{"formula": "magnesium cadmium mercury selenide (MgCd2HgSe4)", "sg": "#38", "xc": "r2SCAN+D3(BJ)", "ΔEf [eV atom⁻¹]": -0.8}
{"formula": "WPd3 intermetallic", "sg": "#139", "case": "external pressure of 5 GPa", "xc": "r2SCAN+D3(BJ)-ATM", "density of states N(E) averaged over approximately EF ± 0.2 eV [states/eV per atom]": 0.598, "⟨vF⟩ [10⁵ m/s]": 4.279}
{"formula": "TiO2(B)", "sg": "C2/m", "case": "+2.25% shear strain between [001] and [010]", "xc": "hybrid DFT (HSE06)", "theoretical band gap Eg [eV]": 4.4, "experiment": "TiO2 (TiO2 (B), C2/m): band gap 3.0 eV (n-type)"}
{"formula": "Ga3BP4", "sg": "#160", "case": "+2% uniaxial deformation along [0001], cell otherwise fixed", "xc": "DD-r2SCANH", "theoretical direct gap Eg,dir [eV]": 1.605}
{"formula": "lead dioxide (PbO2)", "sg": "#87", "case": "uniaxial strain ∥ [110]: -4.5%", "xc": "CHGNet 0.3.0 (machine-learned potential)", "minimum optical phonon frequency ω_min at the Γ point (imaginary modes negative) [cm-1]": 52.36}
{"formula": "Au2Rb6IBr3", "sg": "#5", "xc": "WC", "theoretical direct gap Eg,dir [eV]": 3.420}
{"formula": "AlInB2P4", "sg": "#25", "xc": "r2SCANh", "theoretical band gap Eg [eV]": 1.2}
{"formula": "Ti5VNiPd intermetallic", "sg": "#25", "case": "(100) plane strained biaxially by +3%", "xc": "DFT (PBEsol)", "remark": "without LO-TO splitting", "highest-frequency Γ mode without LO–TO splitting [cm-1]": 317}